Calculated properties

We ran r²SCAN-D4//PBE0-D3(BJ) on the gas-phase reaction GeMe3(NEtMe) → GeHMe3 + MeN=CHMe (remark: not checked against measurements) and found that its heat of reaction at 298 K (ΔH, negative if exothermic) is 79.3 kJ mol⁻¹.
When the gas-phase reaction Ta(NtBu)(NMe2)3 + H2 → Ta(NtBu)H(NMe2)2 + HNMe2 is calculated with CCSD(T)//PBE0-D3(BJ) (remark: not checked against measurements), the heat of reaction at 298 K (ΔH, negative if exothermic) is 87.2 kJ mol⁻¹.
When the gas-phase reaction ZrCp2Cl2 → ZrCpCl2 + Cp is calculated with rev-vdW-DF2//PBE0-D3(BJ) (remark: not checked against measurements), the ΔH_rxn at 298 K is 360.0 kJ mol⁻¹.
We ran PBE0-D3(BJ) on the gas-phase reaction Be(OEt)2 → BeH(OEt) + MeCHO (remark: not checked against measurements) and found that its heat of reaction at 298 K (ΔH, negative if exothermic) is 203.9 kJ mol⁻¹ and its molar reaction entropy Δ_rS_m at 298 K and 1 bar is 163 J/(mol K).
When MoCl4 + Zn(C2H5)2 → Mo(C2H5)Cl3 + Zn(C2H5)Cl (gas-phase ligand exchange) is calculated with PBE0-D3(BJ)//ωB97X-D3(BJ) (remark: not checked against measurements), the heat of reaction ΔH at 298 K is -67.9 kJ mol⁻¹.
When the gas-phase reaction Ru(allyl)2(CO)2 + NH3 → Ru(allyl)(NH2)(CO)2 + propene is calculated with ωB97M-V//PBE0-D3(BJ) (remark: not checked against measurements), the heat of reaction at 298 K (ΔH, negative if exothermic) is 91.1 kJ mol⁻¹, the Gibbs free energy of reaction at 298 K and 1 bar is 77 kJ mol⁻¹, the Gibbs free energy of reaction at 500 K and 1 bar is 67 kJ mol⁻¹ and the Gibbs free energy of reaction at 700 K and 1 bar is 58 kJ mol⁻¹.
When the gas-phase reaction BMe2(OEt) → BHMe2 + MeCHO is calculated with PBE0-D3(BJ) (remark: not checked against measurements), the heat of reaction at 298 K (ΔH, negative if exothermic) is 212.0 kJ mol⁻¹ and the molar reaction entropy Δ_rS_m at 298 K and 1 bar is 177 J/(mol K).
We ran PBE0-D3(BJ)//ωB97X-D3(BJ) on the gas-phase reaction Hf(CH3O)3Cp + cyclo[OSiH2OSiH2] → Hf(OSiH2OSiH2(cyclo[CHCHCHCHCH]))(CH3O)3 (second reactant: a molecular model of a siloxane ring of two Si; surface modeled: silica) (remark: not checked against measurements) and found that its heat of reaction ΔH at 298 K is -80.3 kJ mol⁻¹.
We ran ωB97M-V//PBE0-D3(BJ) on the gas-phase reaction RuH2(PF3)4 → RuH2(PF3)3 + PF3 (remark: this method missed its lab check) and found that its ΔH_rxn at 298 K is 182.6 kJ mol⁻¹.
When the gas-phase reaction Se(OEt)2 → SeH(OEt) + MeCHO is calculated with ωB97M(2)//PBE0-D3(BJ) (remark: not checked against measurements), the heat of reaction at 298 K (ΔH, negative if exothermic) is 21.4 kJ mol⁻¹.
We ran PW6B95-D3(BJ)//ωB97X-D3(BJ) on the gas-phase ligand exchange TiCpCl3 + BH3 → TiHCpCl2 + BH2Cl (remark: not checked against measurements) and found that its heat of reaction ΔH at 298 K is 52.0 kJ mol⁻¹.
We ran CCSD(T)//ωB97X-D3(BJ) on the vapor-phase oxidative addition (OA) step Co(CO)3 + HCl → CoHCl(CO)3 (remark: the same calculation in ωB97M-V missed its lab check on transition metals' reaction enthalpies; a large T1 diagnostic; the path may end in a higher isomer of the product) and found that its heat of reaction ΔH at 298 K is -78.1 kJ mol⁻¹.
When the gas-phase silylation AlH(CH3)2 + Si2Cl6 → Al(SiCl3)(CH3)2 + SiHCl3 is calculated with PBE0-D3(BJ)//ωB97X-D3(BJ) (remark: not checked against measurements), the heat of reaction ΔH at 298 K is -17.7 kJ mol⁻¹.
We ran PW6B95-D3(BJ)//ωB97X-D3(BJ) on the gas-phase reaction Hf(CH3O)(MeCp)2(CH3) + C6H5OH → Hf(OC6H5)(MeCp)2(CH3) + CH3OH (second reactant: a molecular model of a phenolic hydroxyl; surface modeled: an oxidised carbon mask, or a resist) (remark: not checked against measurements) and found that its heat of reaction ΔH at 298 K is -16.2 kJ mol⁻¹.
We ran CCSD(T)//PBE0-D3(BJ) on the gas-phase reaction Y(MeCp)3 + NH3 → Y(MeCp)2(NH2) + MeCpH (remark: not checked against measurements) and found that its heat of reaction at 298 K (ΔH, negative if exothermic) is 80.2 kJ mol⁻¹.
When SiCl(CH3)3 + HCOOH → SiCl(CH3)2(OCHO) + CH4 (gas-phase protonolysis) is calculated with r²SCAN-D4//ωB97X-D3(BJ), the heat of reaction ΔH at 298 K is -99.5 kJ mol⁻¹.
When MoI4 + SiH2Cl2 → MoClI3 + SiH2ClI (gas-phase ligand exchange) is calculated with r²SCAN-D4//ωB97X-D3(BJ) (remark: not checked against measurements), the heat of reaction ΔH at 298 K is 23.4 kJ mol⁻¹.
We ran CCSD(T)//ωB97X-D3(BJ) on RhCl(CO)2 + Si2H6 → RhH(CO)2 + SiH3SiH2Cl (gas-phase ligand exchange) (remark: not checked against measurements) and found that its heat of reaction ΔH at 298 K is 0.8 kJ mol⁻¹.
When SiHCl3 + HI → SiHCl2I + HCl (gas-phase protonolysis) is calculated with r²SCAN-D4//ωB97X-D3(BJ), the heat of reaction ΔH at 298 K is 20.5 kJ mol⁻¹.
We ran r²SCAN-D4//ωB97X-D3(BJ) on H + IrH(CO)4 → H2 + Ir(CO)4 (abstraction, gas phase) (remark: the same calculation in ωB97M-V missed its lab check on transition metals' reaction enthalpies; strong spin-orbit coupling is left out) and found that its heat of reaction ΔH at 298 K is -135.7 kJ mol⁻¹.
When the gas-phase protolysis ZnCl2 + HN(CH3)2 → Zn(N(CH3)2)Cl + HCl is calculated with PW6B95-D3(BJ)//ωB97X-D3(BJ), the heat of reaction ΔH at 298 K is 116.3 kJ mol⁻¹.
When the silyl-transfer reaction WCl5 + Si2H6 → W(SiH3)Cl4 + SiH3Cl in the gas phase is calculated with ωB97M-V//ωB97X-D3(BJ) (remark: not checked against measurements; strong spin-orbit coupling is left out), the heat of reaction ΔH at 298 K is -27.1 kJ mol⁻¹, the Gibbs free energy change for the reaction at 100 °C and 1 bar is -33.0 kJ mol⁻¹, the Gibbs free energy change for the reaction at 200 °C and 1 bar is -34.3 kJ mol⁻¹, the Gibbs free energy change for the reaction at 300 °C and 1 bar is -35.4 kJ mol⁻¹ and the Gibbs free energy change for the reaction at 400 °C and 1 bar is -36.5 kJ mol⁻¹.
We ran CCSD(T)//PBE0-D3(BJ) on the gas-phase reaction Ru(CH3)Cp(CO)2 → Ru(CH3)(CO)2 + Cp (remark: not checked against measurements) and found that its ΔH_rxn at 298 K is 445.4 kJ mol⁻¹.
We ran r²SCAN-D4//ωB97X-D3(BJ) on MoO2Br2 + NH3 → Mo(NH2O)(OH)Br2 (addition, gas phase) (remark: not checked against measurements) and found that its heat of reaction ΔH at 298 K is 217.3 kJ mol⁻¹.
When the gas-phase reaction HfCl3(NiPr2) → HfCl3(NHiPr) + propene is calculated with PBE0-D3(BJ) (remark: not checked against measurements), the heat of reaction at 298 K (ΔH, negative if exothermic) is 85.6 kJ mol⁻¹ and the molar reaction entropy Δ_rS_m at 298 K and 1 bar is 197 J/(mol K).
We ran r²SCAN-D4//ωB97X-D3(BJ) on AlH(CH3)2 + HI → AlH(CH3)I + CH4 (gas-phase protonolysis) and found that its heat of reaction ΔH at 298 K is -159.6 kJ mol⁻¹.
We ran CCSD(T)//PBE0-D3(BJ) on the gas-phase reaction SiMe3(NMe2) + HF → SiMe2F(NMe2) + CH4 and found that its heat of reaction at 298 K (ΔH, negative if exothermic) is -162.9 kJ mol⁻¹.
When the gas-phase reaction ZrEt4 + NH3 → ZrEt3(NH2) + C2H6 is calculated with CCSD(T)//PBE0-D3(BJ) (remark: not checked against measurements), the heat of reaction at 298 K (ΔH, negative if exothermic) is -123.1 kJ mol⁻¹.
When the gas-phase abstraction ScBr3 + SiH3 → ScBr2 + SiH3Br is calculated with r²SCAN-D4//ωB97X-D3(BJ) (remark: the same calculation in ωB97M-V missed its lab check on transition metals' reaction enthalpies), the heat of reaction ΔH at 298 K is 74.9 kJ mol⁻¹.
When the gas-phase reaction InH2(OiPr) → InH2(OH) + propene is calculated with CCSD(T)//PBE0-D3(BJ) (remark: not checked against measurements), the heat of reaction at 298 K (ΔH, negative if exothermic) is 55.2 kJ mol⁻¹.
When the gas-phase reaction Zr(CH3O)(MeCp)2(CH3) → Zr(cyclo[C(CH2)CHCHCHCH])(MeCp)(CH3) + CH3OH is calculated with PBE0-D3(BJ) (remark: not checked against measurements), the ΔH_rxn at 298 K is 219.3 kJ mol⁻¹ and the ΔrS at 298 K, 1 bar is 157 J/(mol K).
We ran ωB97M-V//PBE0-D3(BJ) on the gas-phase reaction Ru(EtCp)2 + NH3 → Ru(EtCp)(NH2) + EtCpH (remark: not checked against measurements) and found that its heat of reaction at 298 K (ΔH, negative if exothermic) is 299.2 kJ mol⁻¹, its Gibbs free energy of reaction at 298 K and 1 bar is 280 kJ mol⁻¹, its Gibbs free energy of reaction at 500 K and 1 bar is 266 kJ mol⁻¹ and its Gibbs free energy of reaction at 700 K and 1 bar is 252 kJ mol⁻¹.